Computed values

| Compound | System | Functional | Remark | Result |
|---|---|---|---|---|
| amorphous MoO<sub>3</sub> slab with a surface OH density of 4.1 per nm², modeling the native oxide on molybdenum | reaction pyridine → C5H5N(H)* (in which the surface's O-H bond parts, with what it took from the surface in brackets), cell footprint 1.46 nm², gas pressure set to 10 Pa | transition-state theory on HSE06-D3(BJ)//r²SCAN+rVV10 | r2SCAN+rVV10 missed its lab check on sticking probabilities; no saddle was found; one patch of a glass that a learned potential made; other bonds change too; the product can fall back, so it assumes a further step that takes 1 s | base-10 logarithm of the per-site net rate in s⁻¹ at 150 °C, assuming no competing reactions 4.5; base-10 logarithm of the per-site net rate in s⁻¹ at 250 °C, assuming no competing reactions 3.0; base-10 logarithm of the per-site net rate in s⁻¹ at 350 °C, assuming no competing reactions 0.5; base-10 logarithm of the per-site net rate in s⁻¹ at 450 °C, assuming no competing reactions -1.2 |
| freestanding HfO<sub>2</sub> membrane with (101) faces and 5 cation layers, derived from the tetragonal P42/nmc polymorph | indexed to lattice parameters 3.6, 3.6 and 5.2 Å, both faces N-substituted, each with 1 × (2 N for 3 O) per 45 Å² cell | r²SCAN+rVV10 | not checked against measurements; it may have no barrier to the lower form; only metastable | γ<sub>surf</sub> (mean of both faces, relative to the crystal and free NH3 and H2O at 0 K) 3.5 J/m^2; energy with respect to the bulk monoclinic (P21/c) phase and isolated NH<sub>3</sub> and H<sub>2</sub>O molecules at 0 K 1091.6 meV per cation; net energy cost per swap of 3 O in the bare film for 2 N, supplied by NH<sub>3</sub> with loss of H<sub>2</sub>O (negative if downhill) 5.294 eV; energy relative to the most stable structure found for this film 43 meV per cation; absolute vacuum-level difference between the two surfaces 0.00 eV; IP − IP_bare (each from the bulk valence band edge and averaged over both faces) -0.50 eV |
| amorphous InGaZnO4 of low density (5.53 g/cm³) | Ga atom (bonded to 4 O; 2.90 Å from the defect) at an O vacancy (charge 0; the missing O was bonded to 2 In and 1 Ga; nearest metals In at 1.5 Å, In at 2.0 Å, Ga at 2.9 Å, Ga at 3.2 Å and In at 3.2 Å) | r²SCAN | not checked against measurements; a learned potential made the glass; with the core hole its sign may differ | Ga 1s binding energy shift in the initial-state approximation, relative to the Ga mean in the pristine film 0.11 eV; initial-state contribution to the Ga 1s binding energy shift, referenced to the same atom with no defect present 0.14 eV |
| ligand exchange reaction [Pt(NH<sub>3</sub>)<sub>3</sub>(H<sub>2</sub>O)]²⁺ + NH<sub>3</sub> → [Pt(NH<sub>3</sub>)<sub>4</sub>]²⁺ + H<sub>2</sub>O in water | - | ωB97M-V/SMD//B3LYP-D4 with 12 explicit outer waters plus a DLPNO-CCSD(T) correction found without them | the same calculation in ωB97M-V/SMD missed its lab check; the method's mean absolute error on like measurements is 2.3 log units | base-10 logarithm of the binding constant K at 25 °C 11.0 |
| amorphous SiO2 with 4.1 OH per nm² | reaction RuCpEt(CO)2 → Ru(C5H5)Et(CO)* + CO (RuCpEt(CO)2 = dicarbonyl(cyclopentadienyl)(ethyl)ruthenium), 1.45 nm² cell | optB88-vdW//r²SCAN+rVV10 | r2SCAN+rVV10 missed its lab check on barriers; one patch of a glass that a learned potential made; the slab has a lower form | surface reaction barrier starting from the adsorbed state 2.34 eV; E<sub>TS</sub> relative to the separated reactants 1.02 eV |
| Ru(0001), with a quarter layer of O in hcp hollows (2×2) | surface Ru atom (bonded to 9 Ru, and to Br of the adsorbate; 1.2 Å below the adsorbate-free surface's top heavy atom) beside intact adsorbed HBr, coverage 0.99 per nm² | r²SCAN ΔSCF on r²SCAN+rVV10 geometries | at best metastable, as a reacted form is lower | ruthenium 3d5/2 electron binding energy below the Fermi level after calibration against a single experimental peak 279.60 eV; Ru 3d5/2 core-level shift with respect to the substrate line -0.40 eV; initial-state component of the Ru 3d5/2 binding energy shift with respect to the substrate line -0.37 eV; final-state contribution to the Ru 3d5/2 core-level shift relative to the substrate peak -0.03 eV |
| substitutional defect O_Se in an unsupported 1T-HfSe<sub>2</sub> sheet one monolayer thick | - | HSE | such sites, shapes and spins missed their lab check | N_↑ − N_↓ (q = 0) 0.0 Bohr magnetons; d(O–Hf) to the nearest neighbour at q = 0 2.11 Å; O Bader charge, charge state 0 -1.36 e |
| pseudomorphic Rh on Au(111) | - | rev-vdW-DF2 | the same calculation in r2SCAN+rVV10 missed its lab check on wetting | ΔE per atom for adding monolayer 1 from unstrained bulk metal (< 0 for wetting) 1.10 eV; ΔE per atom for adding monolayer 2 from unstrained bulk metal 0.10 eV; ΔE per atom for adding monolayer 3 from unstrained bulk metal 0.22 eV; first-monolayer wetting energy per unit area relative to the bulk metal (negative = wetting) 2.39 J/m^2; average energy per atom to desorb the whole first monolayer as free atoms 5.01 eV; energy cost per atom of placing the first monolayer in the second layer, with the substrate's top layer above it -0.53 eV |